Simulation summary

* Ir(PF3)4(ads) on O-precovered Ir(111) with an O areal density of 5.0 × 10^14 cm⁻², 1.61 nm² cell: rev-vdW-DF2 (remark: a pose with a barely broken bond is lower; an adsorbed state may be short-lived) shortest Ir(adsorbate)–Ir(surface) bond length 2.77 Å, minimum bond length from adsorbed-species fluorine to surface iridium 2.29 Å, minimum bond length from adsorbed-species phosphorus to surface iridium 2.32 Å, maximum Ir–P bond distance in the adsorbate 2.36 Å, maximum F–P bond distance in the adsorbate 1.72 Å